First-principles data

a-InGaZnO₄ at a low density of 5.24 g/cm³, O atom (bonded to 1 Ga and 2 Zn; 3.40 Å from the defect) at an O vacancy holding one H (charge -1; as H on metal; the missing O was bonded to 2 Ga and 2 Zn; nearest metals Ga at 1.8 Å, Zn at 2.5 Å, Ga at 2.9 Å, In at 3.3 Å and Zn at 3.5 Å)
functional: LAK on r2SCAN geometries
remark: such values missed their lab check; a learned potential made the glass; it may ionize in a larger cell; metals trap two of the electrons, and in HSE06 such forms are almost never as stable as charge +1; includes a lasting rearrangement of the glass; the sign means little, as η is near 1
¹⁷O quadrupole coupling C_Q (eQV_zz/h): -3.05 MHz